Al$_{3}$GaIn$_{2}$Sb$_{6}$ (P-4m2), neutral vacant antimony site (site 1 of 3), supercell of 24 atoms / HSE06 / theoretical E$_{gap}$ (HOMO-LUMO) 0.000 eV